DFT results

Crystal & Symmetry & Case & Theory & Remark & Result \\
\hline
Al$_{4}$P$_{3}$As & I-42m & +1.2% strain applied along the [001] axis & r²SCAN & - & mean transverse strain -0.385 % \\
RbPS$_{2}$ & Cc & - & r²SCAN & - & formation energy -0.79 eV per atom \\
Mg$_{2}$Y$_{2}$CuAu$_{3}$ & I4mm & - & PBEsol & - & density of states within about 0.2 eV of the Fermi level 0.521 states/eV per atom; shear modulus (Hill average) 32.29 GPa; Young's modulus (Hill average) 85.97 GPa; elastic constant C11 138.0 GPa; elastic constant C12 36.97 GPa; elastic constant C13 73.35 GPa \\
NaGaSe$_{2}$ & I-42d & - & PET-MAD-S 1.6 (machine-learned potential) & - & lowest optical phonon at the zone centre (negative if imaginary) 55.87 cm⁻¹ \\
LiLaSe2 & R-3m, no. 166 & - & r²SCAN & - & calculated band gap 2.16 eV \\
NbAuIn2 & P4/mmm & - & HSE06 & - & elastic constant C13 92.68 GPa; elastic constant C33 197.5 GPa; elastic constant C44 54.39 GPa; Poisson's ratio (Hill average) 0.308; longitudinal speed of sound in a polycrystal 4.262 km/s; transverse speed of sound in a polycrystal 2.245 km/s \\
Rb$_{4}$K$_{2}$Au$_{4}$BrCl & Imm2 & - & PBEsol & - & hole mass (harmonic mean over directions) 0.255 m_e; highest zone-centre vibration of the computed cell 128.3 cm⁻¹; energy of mixing from Rb6Au4BrCl and K6Au4BrCl in the I4/mmm structure 3.148 meV/atom \\
ReSSe & F-43m & - & MACE-MPA-0 (machine-learned potential) & - & bulk modulus 97 GPa \\
Li$_{7}$AgO$_{4}$ & P-43m & - & PBEsol & doubtful: the cell and its end members may not have kept one structure & energy of mixing from Li2O and Ag2O in the Fm-3m structure 70.47 meV/atom \\
NaAgCaSnS$_{4}$ & I-4 & - & PBEsol+D3 & - & calculated smallest direct gap 1.556 eV \\
MgBe2ZnSeS3 & Cm & - & r²SCAN & - & hole mass (harmonic mean over directions) 0.511 m_e; highest zone-centre vibration of the computed cell 544.7 cm⁻¹; energy of mixing from MgBe2ZnSe4 and MgBe2ZnS4 in the P-42m structure 8.428 meV/atom \\
HfZrS4 & P-3m1 & +2.25% biaxial strain in the (0001) plane, other dimensions held & r²SCAN+D3(BJ) & - & mean distance to the nearest neighbour 2.568 Å; shortest distance from S to its first shell of neighbours 2.559 Å; longest distance from S to its first shell of neighbours 2.576 Å \\
Na$_{2}$Mg$_{2}$PBi & P4mm & - & PBEsol & - & elastic constant C33 58.15 GPa; elastic constant C44 13.81 GPa; Poisson's ratio (Hill average) 0.261; longitudinal speed of sound in a polycrystal 3.851 km/s; transverse speed of sound in a polycrystal 2.191 km/s; elastic Debye temperature 248.9 K \\
inverse perovskite Ti$_{3}$InN & - & biaxial ε$_{∥}$ = -2%, (001) plane & PET-OMat-S (machine-learned potential) & - & energy relative to the unstrained cell 6.028 meV/atom; mean in-plane stress, positive in tension -3.384 GPa \\
InAl$_{4}$Sb$_{5}$ & I-4m2 & biaxial ε$_{∥}$ = -1.6%, (001) plane & PBEsol & doubtful & mean electronic relative permittivity 12.66; long-wavelength refractive index (mean over directions) 3.558 \\
KHBr2 & I4/mcm & - & LDA & - & electron effective mass 0.31 electron masses \\
ThSi2-type YSi$_{2}$ & I4$_{1}$/amd & biaxial ε$_{∥}$ = +0.5%, (001) plane & r²SCAN-L & - & density of states within about 0.2 eV of the Fermi level 0.424 states/eV per atom; energy relative to the unstrained cell 0.220 meV/atom; mean in-plane stress, positive in tension 0.457 GPa \\
AlBAsSb & Pmm2 & - & BEEF-vdW & - & lowest optical phonon at the zone centre (negative if imaginary) 84.30 cm⁻¹ \\
Ba$_{2}$P & Fm-3m & - & PBEsol & doubtful: two programs disagree under PBEsol & electron-phonon coupling constant λ 0.457 \\
Ag$_{2}$Pt$_{5}$Cu & I4/mmm & - & PET-OMAD-S (machine-learned potential) & - & bulk modulus 208 GPa \\
Ga$_{3}$AlP$_{4}$ & P-4m2 & biaxial ε$_{∥}$ = -0.75%, (001) plane & BEEF-vdW & - & energy relative to the unstrained cell 1.057 meV/atom; mean in-plane stress, positive in tension -1.011 GPa \\
ZrSn3S7Se & P3m1 & - & r²SCAN+rVV10+SOC & - & volume 23.4 Å³ per atom \\
Zn$_{4}$SSe$_{2}$Te & R3m & - & TM & - & density of states within about 0.2 eV of the Fermi level 0.178 states/eV per atom \\
Ac$_{2}$YTl$_{3}$Te$_{6}$ & C2/m & - & r²SCAN+rVV10 & - & calculated band gap 1.40 eV \\
3R-MoSe$_{2}$ & R3m & -0.75% strain applied along the [11-20] axis & GFN1-xTB (tight binding) & - & lowest optical phonon at the zone centre (negative if imaginary) 131.1 cm⁻¹ \\
WMoIrPt & Pmmm & - & PBEsol & - & bulk modulus 336 GPa \\
Ba$_{5}$Sb$_{2}$P$_{2}$ & Cc & - & HSE06 & doubtful: it includes the strain energy of another functional's geometry & energy of mixing from Ba5P4 and Ba5Sb4 in the Cmce structure 32.60 meV/atom \\
CaLi2SiSTe3 & Cm & - & PET-OMat-S (machine-learned potential) & - & volume 27.1 Å³ per atom \\
Co$_{3}$InC & Pm-3m & - & HSE06 & doubtful: the cells may be in different spin or electronic states, so their differences needn't come from the stated change & volume 10.7 Å³ per atom \\
Sn$_{2}$PtS$_{3}$Te$_{3}$ & P3m1 & - & HSE06 & - & density of states within about 0.2 eV of the Fermi level 0.136 states/eV per atom \\
η-AuSn$_{4}$ & Ccce & -1.6% strain applied along the [001] axis & r²SCAN & without LO-TO splitting & highest zone-center phonon 138 cm⁻¹ \\
HfNiZn$_{2}$ & F-43m & lattice parameters set to HfPdZn$_{2}$ values & PBEsol+DMFT & - & calculated band gap 0.00 eV \\